Computed values

Within DFT-r2SCAN, tetragonal As1 Nb4 Ni1 in No. 124 is found to have a real part of the dielectric constant at a wavelength of 633 nm of 0.67 and an imaginary part of the dielectric function at 633 nm of 31.